wurtzite-stannite Cu2ZnGeS4 (Pmn21) was studied in r2SCAN+rVV10, where its flatness of the equilibrium crystal shape equals 1.301 and its mean surface energy of the equilibrium morphology equals 0.58 J m-2. BiNb2O6 (C2/m) was studied in r2SCAN, where its flatness of the equilibrium crystal shape equals 1.82, its surface area fraction of the dominant form on the equilibrium crystal shape equals 39 % and its mean surface energy of the equilibrium morphology equals 0.327 J m-2. Within r2SCAN+rVV10, HgGa4Sb4Te (Cm) is found to have a flatness of the equilibrium crystal shape of 1.062 and an equilibrium morphology sphericity of 0.92. Within r2SCAN+rVV10, HgInPSe (R3m) is found to have a flatness of the equilibrium crystal shape of 1 and a mean surface energy of the equilibrium morphology of 0.57 J m-2. Within r2SCAN, LaYO2(O2) (Cm) is found to have a flatness of the equilibrium crystal shape of 1.08. Within r2SCAN+U, Fe3CrV4O16 (C2) is found to have a flatness of the equilibrium crystal shape of 1.03. Zn3Al2Se6 (R3) was studied in r2SCAN+rVV10 (remark: with most of the surface rearranged), where its flatness of the equilibrium crystal shape equals 1 and its surface area fraction of the dominant form on the equilibrium crystal shape equals 29 %.